First-principles data

orthorhombic FeCo<sub>2</sub>Ni<sub>5</sub> (Pbam) by r2SCAN with spin–orbit coupling => orbital contribution to the Fe magnetic moment with spins oriented along the a axis 0.049 Bohr magnetons, orbital magnetic moment of iron with spins along c 0.045 Bohr magnetons
monoclinic FeCo<sub>4</sub>Al (C2/m) by r2SCAN with spin–orbit coupling => Fe orbital magnetic moment (spin quantization axis along [−0.05 0 1]) 0.053 Bohr magnetons, Al orbital magnetic moment (spin quantization axis along [−0.05 0 1]) -0.002 Bohr magnetons, Fe orbital magnetic moment (spin quantization axis along b) 0.048 Bohr magnetons
tetragonal Mn<sub>2</sub>NiPt<sub>9</sub> (P4/mmm) by r2SCAN with spin–orbit coupling => orbital magnetic moment of manganese with spins along c 0.024 Bohr magnetons, orbital magnetic moment of nickel with spins along c 0.044 Bohr magnetons, orbital contribution to the Mn magnetic moment with spins oriented along the a axis 0.026 Bohr magnetons, orbital contribution to the Ni magnetic moment with spins oriented along the a axis 0.046 Bohr magnetons
monoclinic LiRaVF<sub>6</sub> (C2) by r2SCAN with spin–orbit coupling => V orbital magnetic moment (spin quantization axis along [−0.04 0 1]) -0.039 Bohr magnetons
cubic Ba<sub>2</sub>FeTiO<sub>6</sub> (Fm-3m) by r2SCAN with spin–orbit coupling => orbital moment μ<sub>L</sub> of Fe with magnetisation parallel to [1 1 −1] 0.013 Bohr magnetons, orbital moment μ<sub>L</sub> of Fe with magnetisation parallel to [1 −1 0] 0.013 Bohr magnetons
trigonal SrMn(PO<sub>4</sub>)<sub>2</sub> (P-3) by r2SCAN with spin–orbit coupling => orbital magnetic moment of manganese with spins along c -0.016 Bohr magnetons, orbital contribution to the Mn magnetic moment with spins oriented along the a axis -0.016 Bohr magnetons
tetragonal Ti<sub>3</sub>CrCo<sub>2</sub> (P4/mmm) by r2SCAN with spin–orbit coupling => orbital magnetic moment of chromium with spins along c -0.011 Bohr magnetons, orbital contribution to the Cr magnetic moment with spins oriented along the a axis -0.008 Bohr magnetons
tetragonal Ni<sub>2</sub>PtZn (I-4m2) by r2SCAN with spin–orbit coupling => orbital magnetic moment of platinum with spins along c 0.069 Bohr magnetons
orthorhombic ZrNi<sub>5</sub>Pt<sub>6</sub> (Cmmm) by r2SCAN with spin–orbit coupling => orbital contribution to the Zr magnetic moment with spins oriented along the a axis -0.009 Bohr magnetons, orbital magnetic moment of zirconium with spins along c -0.014 Bohr magnetons
hexagonal MnNiGe (P-62m) by r2SCAN with spin–orbit coupling => orbital magnetic moment of manganese with spins along c 0.014 Bohr magnetons, orbital contribution to the Mn magnetic moment with spins oriented along the a axis 0.014 Bohr magnetons
rhombohedral Y<sub>2</sub>CoAl<sub>3</sub> (R-3m) by r2SCAN with spin–orbit coupling => Y orbital magnetic moment (spin quantization axis along [0.50 1 0.66]) -0.004 Bohr magnetons, Co orbital magnetic moment (spin quantization axis along [0.50 1 0.66]) 0.077 Bohr magnetons, orbital contribution to the Y magnetic moment with spins oriented along the a axis 0.001 Bohr magnetons
tetragonal Ti<sub>2</sub>VNi (P4/mmm) by r2SCAN with spin–orbit coupling => orbital magnetic moment of nickel with spins along c 0.007 Bohr magnetons, orbital contribution to the Ni magnetic moment with spins oriented along the a axis 0.010 Bohr magnetons
orthorhombic VNiPt (Pmmm) by r2SCAN with spin–orbit coupling => orbital magnetic moment of nickel with spins along c 0.007 Bohr magnetons, Ni orbital magnetic moment (spin quantization axis along b) 0.005 Bohr magnetons
MnCo2GaN (P4/mmm) by r2SCAN with spin–orbit coupling => orbital contribution to the Ga magnetic moment with spins oriented along the a axis -0.002 Bohr magnetons
tetragonal LaFeSi (P4/nmm) by r2SCAN with spin–orbit coupling => orbital moment μ<sub>L</sub> of Fe with magnetisation parallel to [110] 0.072 Bohr magnetons, orbital magnetic moment of iron with spins along c 0.060 Bohr magnetons
tetragonal LaMnAuGe<sub>2</sub> (I-4m2) by r2SCAN with spin–orbit coupling => orbital magnetic moment of lanthanum with spins along c 0.004 Bohr magnetons, orbital magnetic moment of manganese with spins along c 0.010 Bohr magnetons, orbital magnetic moment of gold with spins along c 0.021 Bohr magnetons, orbital contribution to the La magnetic moment with spins oriented along the a axis 0.001 Bohr magnetons, orbital contribution to the Mn magnetic moment with spins oriented along the a axis 0.011 Bohr magnetons, orbital contribution to the Au magnetic moment with spins oriented along the a axis 0.010 Bohr magnetons
trigonal K<sub>3</sub>AgMn<sub>2</sub>Cl<sub>8</sub> (P-3m1) by r2SCAN with spin–orbit coupling => Mn orbital magnetic moment (spin quantization axis along [−0.06 −0.13 1]) 0.003 Bohr magnetons, orbital contribution to the Mn magnetic moment with spins oriented along the a axis 0.005 Bohr magnetons
tetragonal Mn<sub>2</sub>VF<sub>6</sub> (P4<sub>2</sub>/mnm) by r2SCAN with spin–orbit coupling => orbital magnetic moment of manganese with spins along c 0.002 Bohr magnetons, orbital contribution to the Mn magnetic moment with spins oriented along the a axis 0.002 Bohr magnetons
orthorhombic Y<sub>2</sub>Co<sub>2</sub>Al (Immm) by r2SCAN with spin–orbit coupling => orbital magnetic moment of aluminum with spins along c -0.004 Bohr magnetons, orbital contribution to the Y magnetic moment with spins oriented along the a axis -0.003 Bohr magnetons, orbital contribution to the Co magnetic moment with spins oriented along the a axis 0.078 Bohr magnetons, orbital contribution to the Al magnetic moment with spins oriented along the a axis 0.002 Bohr magnetons
orthorhombic Fe<sub>2</sub>Pt<sub>3</sub>Cu<sub>2</sub> (Cmmm) by r2SCAN with spin–orbit coupling => orbital contribution to the Fe magnetic moment with spins oriented along the a axis 0.068 Bohr magnetons, orbital contribution to the Cu magnetic moment with spins oriented along the a axis -0.002 Bohr magnetons, Fe orbital magnetic moment (spin quantization axis along b) 0.069 Bohr magnetons, Cu orbital magnetic moment (spin quantization axis along b) -0.005 Bohr magnetons
tetragonal YFe<sub>2</sub>Co<sub>9</sub> (P4/mbm) by r2SCAN with spin–orbit coupling => orbital magnetic moment of yttrium with spins along c -0.017 Bohr magnetons, orbital magnetic moment of iron with spins along c 0.071 Bohr magnetons, orbital contribution to the Y magnetic moment with spins oriented along the a axis -0.021 Bohr magnetons, orbital contribution to the Fe magnetic moment with spins oriented along the a axis 0.075 Bohr magnetons
tetragonal LaCoRhSn<sub>2</sub> (P4/nmm) by r2SCAN with spin–orbit coupling => orbital moment μ<sub>L</sub> of Co with magnetisation parallel to [1 −1 0] 0.104 Bohr magnetons
tetragonal RhPd<sub>9</sub>Cu<sub>2</sub> (P4/mmm) by r2SCAN with spin–orbit coupling => orbital magnetic moment of rhodium with spins along c 0.108 Bohr magnetons, orbital magnetic moment of copper with spins along c 0.002 Bohr magnetons, orbital contribution to the Rh magnetic moment with spins oriented along the a axis 0.123 Bohr magnetons, orbital contribution to the Cu magnetic moment with spins oriented along the a axis 0.002 Bohr magnetons
tetragonal SrFeIrP<sub>2</sub> (I-4m2) by r2SCAN with spin–orbit coupling => orbital magnetic moment of iron with spins along c -0.025 Bohr magnetons, orbital magnetic moment of iridium with spins along c 0.008 Bohr magnetons, orbital moment μ<sub>L</sub> of Fe with magnetisation parallel to [110] 0.072 Bohr magnetons, orbital moment μ<sub>L</sub> of Ir with magnetisation parallel to [110] 0.016 Bohr magnetons
YCr2Si2C (P4/mmm) by r2SCAN with spin–orbit coupling => orbital magnetic moment of chromium with spins along c 0.008 Bohr magnetons, orbital contribution to the Cr magnetic moment with spins oriented along the a axis 0.001 Bohr magnetons
rhombohedral NaVSe<sub>2</sub> (R-3m) by r2SCAN with spin–orbit coupling => orbital moment μ<sub>L</sub> of Se with magnetisation parallel to [123] 0.009 Bohr magnetons
NbFeRuZn (I-4m2) by r2SCAN with spin–orbit coupling => orbital magnetic moment of iron with spins along c 0.061 Bohr magnetons, orbital magnetic moment of ruthenium with spins along c 0.004 Bohr magnetons, orbital contribution to the Fe magnetic moment with spins oriented along the a axis 0.076 Bohr magnetons
Hf3Zr3MnTe2 (P-62m) by r2SCAN with spin–orbit coupling => orbital magnetic moment of hafnium with spins along c -0.033 Bohr magnetons, orbital magnetic moment of zirconium with spins along c 0.008 Bohr magnetons, orbital magnetic moment of manganese with spins along c -0.019 Bohr magnetons, orbital contribution to the Hf magnetic moment with spins oriented along the a axis -0.016 Bohr magnetons, orbital contribution to the Mn magnetic moment with spins oriented along the a axis -0.035 Bohr magnetons
orthorhombic Ni<sub>3</sub>Pt (Pnma) by r2SCAN with spin–orbit coupling => orbital magnetic moment of platinum with spins along c 0.074 Bohr magnetons, Pt orbital magnetic moment (spin quantization axis along b) 0.068 Bohr magnetons
orthorhombic BiMn<sub>2</sub>Se<sub>4</sub> (Cmcm) by r2SCAN with spin–orbit coupling => orbital magnetic moment of bismuth with spins along c -0.016 Bohr magnetons, orbital magnetic moment of manganese with spins along c 0.016 Bohr magnetons, orbital contribution to the Bi magnetic moment with spins oriented along the a axis -0.029 Bohr magnetons, orbital contribution to the Mn magnetic moment with spins oriented along the a axis 0.019 Bohr magnetons
hexagonal Co<sub>5</sub>Ir (P-62m) by r2SCAN with spin–orbit coupling => orbital magnetic moment of iridium with spins along c 0.069 Bohr magnetons, orbital contribution to the Ir magnetic moment with spins oriented along the a axis 0.092 Bohr magnetons
tetragonal Sc<sub>2</sub>TiMnSi<sub>2</sub> (P-4m2) by r2SCAN with spin–orbit coupling => orbital magnetic moment of titanium with spins along c -0.015 Bohr magnetons, orbital magnetic moment of manganese with spins along c 0.014 Bohr magnetons, orbital contribution to the Ti magnetic moment with spins oriented along the a axis -0.012 Bohr magnetons, orbital contribution to the Mn magnetic moment with spins oriented along the a axis 0.008 Bohr magnetons